| Compound | System | Method | Remark | Change in adsorption energy relative to the clean surface (positive = weaker binding) [eV] |
|---|---|---|---|---|
| HF adsorbed on Mo(321) precovered with 10.8 F per nm² | 1.11 nm² cell | RPBE//rev-vdW-DF2 | the same calculation in rev-vdW-DF2 missed its lab check on clean surfaces; it binds differently on the clean surface | 0.28 |